Simulation summary

When LaPtPdIn (R3m) is calculated with DFT-LDA (remark: doubtful: it includes the strain energy of another functional's geometry), the ΔHf is -0.81 eV per atom.

When Ti6PdIn (Pm-3) is calculated with HSE06 hybrid DFT, the ΔHf is -0.24 eV per atom.

We ran HSE06 hybrid DFT on Mg2VO3 (C2/m) and found that its ΔHf is -2.70 eV per atom.

When RuIrGe2 (Pmc21) is calculated with DFT (PBEsol), the ΔHf is -0.30 eV per atom.

When Ca2Zn3Al (Cm) is calculated with DFT-LDA (remark: doubtful: it includes the strain energy of another functional's geometry), the ΔHf is -0.30 eV per atom.

When ordered In0.5Al0.25Ga0.25O (C2) is calculated with r2SCAN meta-GGA, the ΔHf is -1.79 eV per atom.

When ScSn2TaO6 (Amm2) is calculated with DFT-LDA, the ΔHf is -2.66 eV per atom.

We ran r2SCAN+SOC on V2MoIr (P4/mmm) and found that its ΔHf is -0.38 eV per atom.

When YHfRuIr (I4/mmm) is calculated with WC (remark: doubtful: it includes the strain energy of another functional's geometry), the ΔHf is -0.73 eV per atom.

When MgPdZn (Amm2) is calculated with r2SCAN meta-GGA, the ΔHf is -0.50 eV per atom.

When Sc2GeTe4 (C2/m) is calculated with MACE-MPA-0 (machine-learned potential), the ΔHf is -0.91 eV per atom.

When tetragonal LiYO2 is calculated with r2SCAN meta-GGA, the ΔHf is -3.15 eV per atom.